We ran optB88-vdW//rev-vdW-DF2 on the reaction SiH3Cl* → SiH3* + Cl* on Si-terminated NiSi2(111) precovered with 9.5 Cl per nm² (1.15 nm² cell) (remark: not checked against measurements; the surface itself rearranges; the layer rearranges into a higher form than its reference, and a lower one may exist) and found that its reaction energy with each species adsorbed separately is 1.21 eV.
When the reaction O-H* + O-ZnCl* → (O)2Zn* + HCl (later ligand exchange; following O-H* + ZnCl2 → O-ZnCl* + HCl; the grafted Zn is bonded to one O and one OH of the surface) on hydroxylated wurtzite ZnO(0001), with 5.6 bridging OH per nm² (1.08 nm² cell) is calculated with HSE06-D3(BJ)//r²SCAN+rVV10 (remark: not checked against measurements; the polar slab has an unscreened field), the reaction energy to the separated products is 3.07 eV, the ΔE (reaction, separated products, best site found) is 2.91 eV, the reaction energy to the bound products, pre-desorption is 2.63 eV and the desorption energy of the gas-phase product is 0.44 eV.
We ran r²SCAN+rVV10 on the reaction Ga-O + HBr → Ga-Br + H-O of one molecule with one Ga-O bond in amorphous InGaZnO4 (lowest found in a search over such bonds) (remark: this method missed its lab check on reaction energies; a learned potential made the glass; the search is unsure in glasses with a metal; includes a lasting rearrangement of the glass) and found that its reaction energy relative to the gas-phase molecule and the pristine glass (negative = exothermic) is -0.99 eV.
We ran optB88-vdW//rev-vdW-DF2 on CHCHCCHCCH(a) → CHCHCCHCC(a) + H(a) on the Ir(100) facet (remark: not checked against measurements) and found that its reaction energy with each species adsorbed separately is 0.25 eV.
We ran HSE06-D3(BJ)//r²SCAN+rVV10 on the reaction O-H* + Ti(NMe2)4 → O-Ti(NMe2)3* + HNMe2 (first ligand exchange) on hydroxylated bixbyite Y2O3(111), with 3.1 bridging OH per nm² (1.94 nm² cell) (remark: not checked against measurements) and found that its reaction energy after desorption of the gaseous product, relative to the separated reactants is -2.10 eV, its ΔE_rxn from the separated reactants to the adsorbed products, prior to desorption is -2.78 eV and its desorption energy of the gaseous product is 0.68 eV.
We ran RPBE//rev-vdW-DF2 on the reaction Al(CH3CH(CH2)CH3)(EtCp)* → Al(EtCp)* + CH3CH(CH2)CH3* on Al-terminated Ni2Al3(10-11) (remark: this method puts whole depositions too far uphill; an adsorbate's ring lies on the surface, and has nearly left its metal) and found that its reaction energy with each species adsorbed separately is -0.89 eV.
When AlF3(a) → AlF2(a) + F(a) on the Al-terminated (100) face of NiAl is calculated with RPBE//rev-vdW-DF2 (remark: this method puts whole depositions too far uphill), the reaction energy with each species adsorbed separately is -0.01 eV.
We ran rev-vdW-DF2 on the bond-breaking step SiF2CH3* → CH3* + SiF2* on the Mo/Si-terminated (110) slab of tetragonal MoSi2 (remark: not checked against measurements) and found that its reaction energy with each species adsorbed separately is 0.46 eV.